Computed values

SSeW (space group P3m1), Se-site Sb (site 2 of 4), 1 in every 12 substituted by PBE+D3(BJ) → substitution energy 2.21 eV
MoSi4W (space group P2), W-site Nb (site 2 of 3), 1 in every 6 substituted by PET-OMAD-S (machine-learned potential) → substitution energy -0.72 eV
T2-Al2C2Mg (space group P-3m1), Al-site Pb, 1 in every 12 substituted by DFT (PBE) (remark: doubtful: it includes the strain energy of another functional's geometry) → substitution energy 5.42 eV
rock-salt PbTe (space group Fm-3m), Pb-site Bi, 1 in every 16 substituted by DFT (PBEsol) (remark: doubtful) → substitution energy 0.64 eV
Ni, substitutional Ag, 1 in every 27 substituted by RPBE (remark: doubtful: it includes the strain energy of another functional's geometry) → substitution energy 1.14 eV
Al2As5In3 (space group Cm), As-site Te (site 2 of 5), 1 in every 15 substituted by DFT (PBEsol) → substitution energy 0.76 eV
GeMgN4Pb2 (space group I-4), Ge-site In, 1 in every 4 substituted by DFT (PBEsol) → substitution energy 0.84 eV
MoSe2Te2W (space group P3m1), W-site Sb, 1-in-4 doping, with +2.25% equibiaxial strain parallel to (0001) by rev-vdW-DF2 → substitution energy 3.28 eV
HgN2Si (space group R3m), Si-site In, 1 in every 7 substituted by PBE+D3 (remark: doubtful: it includes the strain energy of another functional's geometry) → substitution energy 1.01 eV
N2Sr2Zn (space group I4/mmm), Sr-site Y, 1 in every 10 substituted by DFT (r2SCAN) → substitution energy -1.10 eV
shandite-type Pb2Rh3Se2, Se-site Te, 1 in every 8 substituted by DFT (PBEsol) → substitution energy 0.51 eV
KInTe2 (space group I4/mcm), Ti substituting for In, 1 in 8 by DFT (PBEsol) → substitution energy -0.02 eV
CuAu-ordered AlAs2In, Al-site Pb, 1-in-8 doping, with +3% equibiaxial strain parallel to (001) by DFT (PBE) → substitution energy 1.40 eV
Fe4CoPtNi2 (space group P4/mmm), Ga substituting for Ni (next to 8 Fe and 4 Pt), 1 in 8 by DFT (r2SCAN) (remark: doubtful: it includes the strain energy of another functional's geometry) → substitution energy -0.33 eV
δ-NbNi3, Nb-site Ta, 1 in every 8 substituted by DFT (PBEsol) → substitution energy -0.21 eV
LiTi2O4 (space group I41/amd), Na substituting for Li, 1 in 4 by MS2 (remark: doubtful: it includes the strain energy of another functional's geometry) → substitution energy 0.91 eV
C4MoNbZr2 (space group P-1), C-site N (next to 2 Mo, 1 Nb and 3 Zr), 1 in every 16 substituted by DFT (r2SCAN) (remark: doubtful: it includes the strain energy of another functional's geometry) → substitution energy -1.58 eV
GeSi3Sn (space group R3m), Si-site Sb (site 2 of 6), 1 in every 18 substituted by DFT (PBEsol) (remark: doubtful: it relaxed to a cell whose proportions differ from the given one's by over 8%) → substitution energy 0.66 eV
GeO8Sn3 (space group P2), Sn-site In (site 2 of 3), 1 in every 6 substituted by DFT (PBEsol) → substitution energy 2.40 eV
Al7Si (space group P4/mmm), Si-site Cd, 1 in every 8 substituted by DFT (PBEsol) → substitution energy 0.24 eV
MoSSe (space group P-6m2), Ta substituting for Mo (next to 6 S), 1 in 8 by r²SCAN+D3(BJ) → substitution energy -0.90 eV
Se (space group P3_121), substitutional Si, 1 in every 27 substituted by MACE-MPA-0+D3(BJ) (machine-learned potential) → substitution energy 0.01 eV
AlO3Ti (space group R-3), Ti-site Sn, 1 in every 8 substituted by SevenNet-0 (machine-learned potential) → substitution energy 4.59 eV
LiC (space group Immm), P substituting for C, 1 in 16 by DFT (r2SCAN) → substitution energy 1.67 eV
AlLaO4Sr (space group I4mm), Al-site Pb, 1 in every 5 substituted by DFT (PBEsol) → substitution energy 8.76 eV
tetragonal CsO2 (space group I4/mmm), Ba substituting for Cs, 1 in 8 by DFT (LDA) (remark: doubtful: it includes the strain energy of another functional's geometry) → substitution energy -3.48 eV
bcc Fe (space group Im-3m), Mn substituting for Fe, 1 in 32 by DFT (PBE) → substitution energy 0.20 eV
Co3GePdSi3 (space group R3), Ge-site Sb, 1 in every 4 substituted by DFT (r2SCAN) → substitution energy 1.54 eV
Zr2V3Fe (space group R-3m), Mo substituting for Zr, 1 in 8 by DFT (PBEsol) → substitution energy 0.33 eV
Ge2LaPd2 (space group I4/mmm), La-site Sr, 1 in every 5 substituted by MACE-MPA-0 (machine-learned potential) → substitution energy 0.81 eV
O2Th (space group Fm-3m), O-site F, 1 in every 16 substituted by DFT (PBEsol) → substitution energy 1.58 eV
Ga3InSe4 (space group P3m1), Se-site P (site 4 of 4), 1 in every 16 substituted by DFT (LDA) (remark: doubtful: it includes the strain energy of another functional's geometry) → substitution energy 1.22 eV